First-principles data

acac adsorbed on Ru(10-11) (acac: acetylacetonate) was studied in rev-vdW-DF2 (remark: this method missed its lab check), where its formation energy (against CH4(g), H2O(g) and H2(g)) equals 2.97 eV.
Within r2SCAN+rVV10//rev-vdW-DF2, MoN(CO) adsorbed on Mo(110) (remark: the same calculation in rev-vdW-DF2 missed its lab check) is found to have a formation energy (against Mo(s), CH4(g), H2O(g), NH3(g) and H2(g)) of 0.49 eV.
Within HSE06 (relaxed in HSE06), O_i defect in amorphous In-Ga-Zn oxide, cation ratio In:Ga:Zn = 1:3:2 (where, in charge state 0, a peroxide bond joins an O bound to Ga (1.87 Å) and Zn (2.06, 2.44 Å) with an O bound to Zn (1.94, 1.99 Å), E<sub>F</sub> at the conduction band bottom, referenced to half the energy of O<sub>2</sub>) (remark: a learned potential made the glass; not checked against measurements, and a related check on crystals missed; one site in one model) is found to have a formation energy (charge 0) of 1.07 eV, a formation energy (charge -1) of 0.55 eV and a formation energy (charge -2) of -1.14 eV.
cyclo[C(CH2)CCCHCH] adsorbed on Sc/Si-terminated ScSi(010) (axes c < a < b) was studied in rev-vdW-DF2 (remark: this method missed its lab check), where its formation energy (against CH4(g) and H2(g)) equals 6.16 eV.